DFT results

formula  symmetry  case  method  remark  electron work function [eV]
RuCo2Ni  R3m  (11-20) surface, 5.1 Å film  PBEsol  -  4.56
NbRu5Si4 (1 1 0) surface  P4/mmm  8.2 Å film  r2SCAN  -  4.79
HfTe  P4/nmm  freestanding sheet, 1 layer  r2SCAN+D3(BJ)  -  3.36
Ba2IrPdIn4 (0 1 0) surface  Amm2  11.3 Å film  LDA  -  3.24
RhPt3In  -  (001) surface slab, about 8 Å thick ({110} on the underlying tetragonal axes), with Ga for the outermost In  r2SCAN  -  5.21
Na3As-type Na3P (10-10) surface  -  12.8 Å film  LDA  -  3.14
HfPt2Au  -  (110) surface slab, about 12 Å thick, with Cu for the outermost Au  PBEsol  -  4.63
CrTi2ZrN4  R3m  (11-20) surface, 6.1 Å film  r2SCAN  -  3.42
Mg3Pd (11-20) surface  P6_3/mmc  6.9 Å film  r2SCAN+SOC  -  3.91
PtPd4 (1 1 0) surface  I4/m  8.7 Å film  r2SCAN  -  4.84
Nb2VSi2 (1 0 0) surface  P4/mbm  13.0 Å film  HISS  -  4.08
YSc4Pd5 (1 0 1) surface  P4/mmm  9.8 Å film  HSE06  -  3.59
Co2AsTe2  P6_3/mmc  freestanding sheet, 2 layers  HSE06+D3(BJ)  doubtful  5.03
MoReS3Se  Cm  freestanding sheet, 2 layers  optB88-vdW  doubtful  4.20
Hf2NbSnS8  P2/m  freestanding sheet, 1 layer  TM  -  5.49
Y3PtPd2In3 (10-10) surface  P-62m  13.1 Å film  r2SCAN+SOC  -  3.44